Simulation summary

HfSTe in No. 10 / r2SCAN+rVV10 / shortest distance from Hf to another atom: 2.535 Å